compound; symmetry; case; theory; remark; result
MnV5B8; C2, No. 5; -; r²SCAN; -; "mean distance from Mn to its 7 nearest neighbours 2.212 Å; mean distance from V to its 7 nearest neighbours 2.248 Å"
CaP2N4; Cc, No. 9; Mo dopant on a P site (site 2 of 2), 1 in 8; r²SCAN; doubtful: two programs disagree under PBEsol; largest spin moment on one atom 0.467 μB
H2CoO2; P-3m1; sheet, 1 layer; rMGGAC; doubtful: the run may have ended in a false, metastable or unconverged electronic or spin state; density of states within about 0.2 eV of the Fermi level 0.947 states/eV per atom
NaLi2AsO4; Pmn21, No. 31; N dopant on an O site (site 2 of 3), 1 in 16; r²SCAN; -; "net spin moment of the cell 1 μB; largest spin moment on one atom 0.634 μB"
ScAsTe(0 1 0) surface; Pnma, No. 62; 3.9 Å film; GGA-PBEsol; -; surface energy 0.82 J/m²
PdMoP2; P63/mmc, No. 194; neutral P vacancy, 32-atom cell; MS0; -; density of states within about 0.4 eV of the Fermi level 0.359 states/eV per atom
TaNbSi; Fmmm, No. 69; Mo dopant on a Ta site, 1 in 12; GGA-PBEsol; -; substitution energy 0.40 eV
Ti4RhCo; P4/mmm; neutral Rh-on-Co antisite, 24-atom cell; DFT-LDA; doubtful; "net spin moment of the cell 0.001 μB; largest spin moment on one atom 0.001 μB"